Crystal	System	Functional	Remark	Bader charge on Ne [e]	Greatest distance moved by any atom of the glass [Å]	Glass strain energy [eV]
La2Si2O7 with an amorphous structure	one Ne atom, static geometry at the minimum-energy site of one simulation cell, centre 2.68 Å from the closest atom of the guest-free glass, closest contact Ne···O = 2.73 Å	r2SCAN+rVV10	a learned potential made the glass	-0.03	0.06	0.01